DFT results

Compound, Symmetry, Functional, Remark, TiBr2I–TiCl2I mixing energy (Cmcm endmembers as reference) [meV per atom]
monoclinic Ti2BrCl3I2, Pm, r2SCAN+D3(BJ), doubtful: it includes the strain energy of another functional's geometry, -6.828